DFT results

- CuCd2(PO4)2 (P-1): r²SCAN+U (remark: the magnetic order is undecided) maximum local moment m$_{max}$ 0.72 μB, volume magnetization μ$_{0M}$ 0.00 T, ferromagnetic stabilization energy relative to the lowest competing magnetic order 0.0 meV per magnetic atom